First-principles data

r2SCAN+rVV10//rev-vdW-DF2 run on the reaction SiH3SiH2* → SiH3* + SiH2* on Si-terminated HfSi(210) (axes b < c < a) (remark: not checked against measurements; an adsorbate has partly split) finished: ΔE of reaction with adsorbates at infinite separation = 0.23 eV
rev-vdW-DF2 run on atomic N adsorbed on Rh(111) precovered with 1.9 (Cp) per nm², 1.57 nm² cell finished: Bader charge on the adsorbate (net) = -0.71 e, change in work function due to adsorption = 0.03 eV, largest harmonic frequency of the adsorbed species = 522 cm-1